First-principles data

crystal  system  theory  remark  In 3d core-level binding energy shift relative to the In average in the defect-free film [eV]
a-InGaZnO<sub>4</sub> (low density, 4.75 g/cc)  In atom (with a share of the trapped electrons; neighbours O at 2.14, 2.14, 2.20 and 2.31 Å; nearest metal Ga at 2.78 Å; 1.9 Å from the defect) at an O vacancy (charge 0; the missing O was bonded to 1 In, 1 Ga and 1 Zn; nearest metals Ga at 1.5 Å, In at 1.9 Å, Zn at 2.2 Å, Ga at 3.3 Å and Ga at 3.4 Å)  r2SCAN ΔSCF  not checked against measurements; a learned potential made the glass  -0.98